DFT results

| Crystal | Symmetry | Case | Functional | Remark | Result | lab value |
|---|---|---|---|---|---|---|
| EuAl2Ga2 | I4/mmm | - | PBEsol | - | electronic DOS in a window of about ±0.4 eV centered on the Fermi energy 0.734 states/eV per atom; DOS spin polarization near E_F 49.88 %; largest local magnetic moment (spin contribution) 6.719 μ_B | - |
| monoclinic ordered WGe0.5Si1.5 | P2/m | neutral Ge-on-Si antisite defect (Ge_Si) (next to 1 Ge, 4 Si and 5 W), pure-element reservoirs, 24-atom supercell | r2SCAN | - | energy of formation 0.76 eV | - |
| hexagonal ZrWC2 (11-20) | P-6m2 | 6.1 Å thick film | AM05 | doubtful | electronic DOS in a window of about ±0.2 eV centered on the Fermi energy 0.352 states/eV per atom | - |
| stishovite (SiO2) | - | (100) face, 10.5 Å thick film | HSEsol | - | VBM depth below vacuum 10.04 eV | SiO2 (amorphous): ionisation energy = 9.4 eV |
| trigonal ScAl2Ga3As6 | P31m | Ti incorporated on the Al sublattice (Ti_Al), substitution level 1/6 | r2SCAN | - | largest local magnetic moment (spin contribution) 0.593 μ_B | - |
| CoSb3 | Im-3 | neutral Co vacancy, 32-atom cell, Sb-rich | PBEsol | doubtful | energy of formation 1.18 eV | - |
| W2TiVO8 | Immm | neutral V-on-W antisite, 36-atom cell | PBE | not the ground state | average displacement of first-nearest-neighbor atoms away from the defect site 0.011 Å; displacement d_max of the most displaced host atom 0.102 Å | - |
| TiZr | - | (100) film, about 8 Å thick ({11-20} on the underlying hexagonal axes), with Nb for the outermost Ti | LDA | - | electronic DOS in a window of about ±0.2 eV centered on the Fermi energy 1.384 states/eV per atom | - |
| monoclinic HfWTi2O8 | Pm | - | PBEsol | - | a-axis length 6.394 Å; unit cell dimension b 3.963 Å; c-axis lattice parameter 8.191 Å | - |
| monoclinic NbBr4 | C2/m | Te incorporated on the Br sublattice (Te_Br) (site 3 of 3), 4.17% Te-doped | r2SCAN+D3(BJ) | - | M_tot per cell 1 μ_B; largest local magnetic moment (spin contribution) 0.802 μ_B | - |
| rhombohedral Si2CGe | R3m | vanadium incorporated on the Si sublattice (3-fold site), substitution level 1/14 | PBE | - | a-axis length 3.422 Å; c-axis lattice parameter 18.18 Å; average bond length at the dopant site (3 nearest neighbors) 2.204 Å; per-atom volume change ΔV/V_0 0.588 % | - |
| monoclinic ordered Mg0.375Zn0.625O | Cm | Ag incorporated on the Zn sublattice (Ag_Zn) (site 4 of 4), substitution level 1/10 | LDA | - | calculated maximum bandgap in the neighbourhood of the Fermi energy 0.994 eV; calculated gap between the highest occupied and lowest unoccupied levels 0.000 eV | - |
| CuInPI | R3m | (11-20) surface, 18.6 Å film | MACE-MPA-0 (machine-learned potential) | - | surface energy per unit area 0.29 J m-2 | - |
| orthorhombic ordered Mg0.25Zn0.75O (010) | Amm2 | 7.8 Å thick film | PBE+D3(BJ) | doubtful: the cell's symmetry or starting geometry may have kept it from a lower structure | VBM depth below vacuum 5.55 eV | - |
| orthorhombic SnSi2 (010) | Imm2 | H-terminated 12.4 Å slab | HSE06@PBE | - | calculated energy band gap 1.17 eV | - |
| orthorhombic RhPtO4 | Cmmm | - | PBE | - | electronic DOS in a window of about ±0.2 eV centered on the Fermi energy 0.706 states/eV per atom | - |